First-principles data

DFT-r2SCAN gives the (210) facet of Sc2Au2Sn in P4/mbm, tetragonal a γ_surf of 1.23 J m-2.

DFT-r2SCAN predicts that BaAuO2 in C2/m, monoclinic has a net magnetization of 0.00 Bohr magnetons per atom.

DFT-r2SCAN gives Sc2CuS in R-3m, rhombohedral a mean atomic volume of 18.3 Å³/atom.

DFT-r2SCAN gives the (101) surface of L10 NiPt in P4/mmm a work function of 4.99 eV.